## C3IN (space group P21/m), at 3 GPa
rev-vdW-DF2 results
remark: doubtful
harmonic mean of the directional hole effective masses: 2.196 mₑ

## Sc2Al2B3N7 (space group Imm2)
r²SCAN results
harmonic mean of the directional hole effective masses: 1.446 mₑ

## KLaHfTiO6 (space group F-43m)
r²SCAN results
remark: doubtful
harmonic mean of the directional hole effective masses: 1.335 mₑ

## calcium dibromide (CaBr2) (space group R-3m)
LDA results
harmonic mean of the directional hole effective masses: 0.896 mₑ

## SiSe2 (space group P-3m1), +0.75% biaxial strain in the (0001) plane
LDA (VWN) results
harmonic mean of the directional hole effective masses: 0.363 mₑ

## C26H26Br2N2Te3 (space group P-1)
LDA results
remark: doubtful
harmonic mean of the directional hole effective masses: 2.716 mₑ

## CsAuS2 (space group Cmcm)
r²SCAN results
harmonic mean of the directional hole effective masses: 1.099 mₑ

## C4H6AuF6N2P (space group Pa-3), +2% uniaxial strain along [110], other dimensions held
r²SCAN+D3(BJ) results
remark: doubtful: the cells may differ in a second way, such as a distortion that only some of them made, so their differences needn't come from the stated change
harmonic mean of the directional hole effective masses: 8.143 mₑ
strain energy: -0.308 meV per atom

## hafnium orthosilicate (HfSiO4) (space group Cmmm), +2.4% biaxial strain in the (010) plane, other dimensions held
PBEsol results
harmonic mean of the directional hole effective masses: 1.650 mₑ
mean in-plane stress σ∥ (positive = tensile): 16.52 GPa

## CaHfSiO5 (space group C2/c)
MS2 results
remark: doubtful
harmonic mean of the directional hole effective masses: 1.388 mₑ

## C4H15B11Br6Ge (space group P-1)
PBEsol+D3(BJ) results
remark: doubtful
harmonic mean of the directional hole effective masses: 2.544 mₑ

## LiHg2InSe2S2 (space group P-4)
r²SCAN results
harmonic mean of the directional hole effective masses: 0.343 mₑ

## YGaI2Cl2 (space group P-1), -1% biaxial strain in the (001) plane
rVV10 results
harmonic mean of the directional hole effective masses: 0.678 mₑ
strain energy: 0.538 meV per atom
mean in-plane stress σ∥ (positive = tensile): -0.251 GPa

## ZnAl2SnN4 (space group Pm)
r²SCAN results
harmonic mean of the directional hole effective masses: 0.605 mₑ
Voigt–Reuss–Hill shear modulus: 93.58 GPa
aggregate Young's modulus Y (VRH): 238.8 GPa
Poisson's ratio νH in the Hill approximation: 0.276
isotropic aggregate VP: 7.684 km/s

## PtSiS (space group Pca21)
MS-B86bl results
harmonic mean of the directional hole effective masses: 0.389 mₑ

## C5BCl2MnO5 (space group Fdd2), at 1 GPa
r²SCAN+rVV10 results
remark: doubtful
harmonic mean of the directional hole effective masses: 7.584 mₑ